DFT results

At the ωB97X-D3(BJ) level, gaseous GeMe2(OH)2⁺ (doublet, cation of: dihydroxydimethylgermane) shows an O–Ge–O interatomic angle of 110 degrees.